Simulation summary

compound & system & functional & remark & result \\
\hline
the gas-phase reaction Co(CO)2(NO)(thf) → Co(CO)2(NO) + THF & thf: tetrahydrofuran & PBE0-D3(BJ) & this method missed its lab check & enthalpy of bond dissociation at 298 K 68.9 kJ/mol; entropy of reaction at 298 K and 1 bar 161 J/(mol K) \\
gas-phase reaction InF3(NCMe) → InF3 + MeCN & NCMe: acetonitrile & CCSD(T)//PBE0-D3(BJ) & - & enthalpy of bond dissociation at 298 K 107.5 kJ/mol \\
gas-phase reaction HfMe(OMe)3 → HfMe(OMe)2 + OMe & - & ωB97M-V//PBE0-D3(BJ) & not checked against measurements & enthalpy of bond dissociation at 298 K 508.4 kJ/mol; ΔG (298 K, 1 bar) 454 kJ/mol; ΔG (500 K, 1 bar) 414 kJ/mol; ΔG (700 K, 1 bar) 374 kJ/mol \\
the gas-phase reaction Ni(iPr-fmd)2 → Ni(iPr-fmd) + iPr-fmd & iPr-fmd: N,N'-diisopropylformamidinato & ωB97M(2)//PBE0-D3(BJ) & not checked against measurements; a ground state's spin is unsure & enthalpy of bond dissociation at 298 K 375.0 kJ/mol \\
gas-phase reaction SnH3(CF3) → SnH3 + CF3 & - & ωB97M(2)//PBE0-D3(BJ) & - & enthalpy of bond dissociation at 298 K 281.0 kJ/mol \\
gas-phase reaction SiI(OMe)3 → SiI(OMe)2 + OMe & - & r2SCAN-D4//PBE0-D3(BJ) & not checked against measurements & enthalpy of bond dissociation at 298 K 458.4 kJ/mol \\
gas-phase reaction BMe2(dmp) → BMe2 + dmp & dmp: 3-dimethylaminopropyl & r2SCAN-D4//PBE0-D3(BJ) & not checked against measurements & enthalpy of bond dissociation at 298 K 442.4 kJ/mol \\
gas-phase reaction Be(NEt2)2 → Be(NEt2) + NEt2 & - & r2SCAN-D4//PBE0-D3(BJ) & not checked against measurements & enthalpy of bond dissociation at 298 K 396.0 kJ/mol \\
the gas-phase reaction CrBr2 → CrBr + Br & - & r2SCAN-D4//PBE0-D3(BJ) & - & enthalpy of bond dissociation at 298 K 311.6 kJ/mol \\
gas-phase reaction Cu(C5Me5) → Cu + C5Me5 & - & r2SCAN-D4//PBE0-D3(BJ) & not checked against measurements & enthalpy of bond dissociation at 298 K 171.4 kJ/mol \\
gas-phase reaction ZnFCl → ZnCl + F & - & ωB97M-V//PBE0-D3(BJ) in PySCF & - & enthalpy of bond dissociation at 298 K 498.2 kJ/mol \\
gas-phase reaction V(O)H3 → V(O)H2 + H & - & r2SCAN-D4//PBE0-D3(BJ) & not checked against measurements & enthalpy of bond dissociation at 298 K 223.8 kJ/mol \\
the gas-phase reaction P(vinyl)3 → P(vinyl)2 + vinyl & - & PBE0-D3(BJ) & not checked against measurements & enthalpy of bond dissociation at 298 K 297.0 kJ/mol; entropy of reaction at 298 K and 1 bar 179 J/(mol K) \\
gas-phase reaction B(NiPr2)3 → B(NiPr2)2 + NiPr2 & - & ωB97M-V//PBE0-D3(BJ) & not checked against measurements & enthalpy of bond dissociation at 298 K 407.6 kJ/mol; ΔG (298 K, 1 bar) 330 kJ/mol; ΔG (500 K, 1 bar) 278 kJ/mol; ΔG (700 K, 1 bar) 227 kJ/mol \\
the gas-phase reaction ZrCp2Me2 → ZrCpMe2 + Cp & - & PBE0-D3(BJ) & not checked against measurements & enthalpy of bond dissociation at 298 K 418.0 kJ/mol; entropy of reaction at 298 K and 1 bar 246 J/(mol K) \\
gas-phase reaction AlMe2(NHtBu) → AlMe2 + NHtBu & - & ωB97M-V//PBE0-D3(BJ) & not checked against measurements & enthalpy of bond dissociation at 298 K 435.2 kJ/mol; ΔG (298 K, 1 bar) 379 kJ/mol; ΔG (500 K, 1 bar) 339 kJ/mol; ΔG (700 K, 1 bar) 299 kJ/mol \\
the gas-phase reaction GeH2(NH2Me) → GeH2 + MeNH2 & - & ωB97M(2)//PBE0-D3(BJ) & not checked against measurements & enthalpy of bond dissociation at 298 K 111.2 kJ/mol \\
gas-phase reaction SnCl3(SH) → SnCl3 + SH & - & PBE0-D3(BJ) & not checked against measurements & enthalpy of bond dissociation at 298 K 275.2 kJ/mol; entropy of reaction at 298 K and 1 bar 143 J/(mol K) \\
the gas-phase reaction FeCpCl(CO)2 → FeCl(CO)2 + Cp & - & ωB97M-V//PBE0-D3(BJ) & not checked against measurements; unsure, as CCSD(T) disagrees; a ground state's spin is unsure & enthalpy of bond dissociation at 298 K 260.7 kJ/mol; ΔG (298 K, 1 bar) 189 kJ/mol; ΔG (500 K, 1 bar) 142 kJ/mol; ΔG (700 K, 1 bar) 94 kJ/mol \\
the gas-phase reaction W(NMe2)6 → W(NMe2)5 + NMe2 & - & ωB97M(2)//PBE0-D3(BJ) & not checked against measurements & enthalpy of bond dissociation at 298 K 262.0 kJ/mol \\
gas-phase reaction Sn(guan)2 → Sn(guan) + guan & guan: N,N'-diisopropyl-2-dimethylamidoguanidinato & ωB97M-V//PBE0-D3(BJ) & not checked against measurements & enthalpy of bond dissociation at 298 K 301.0 kJ/mol; ΔG (298 K, 1 bar) 230 kJ/mol; ΔG (500 K, 1 bar) 180 kJ/mol; ΔG (700 K, 1 bar) 131 kJ/mol \\
the gas-phase reaction AsH2Et → AsH2 + Et & - & CCSD(T)//PBE0-D3(BJ) & - & enthalpy of bond dissociation at 298 K 254.8 kJ/mol \\
gas-phase reaction SeH(iBu) → SeH + iBu & - & r2SCAN-D4//PBE0-D3(BJ) & - & enthalpy of bond dissociation at 298 K 245.4 kJ/mol \\
the gas-phase reaction AsCl2(SMe) → AsCl2 + SMe & - & ωB97M-V//PBE0-D3(BJ) & not checked against measurements & enthalpy of bond dissociation at 298 K 236.9 kJ/mol; ΔG (298 K, 1 bar) 187 kJ/mol; ΔG (500 K, 1 bar) 152 kJ/mol; ΔG (700 K, 1 bar) 117 kJ/mol \\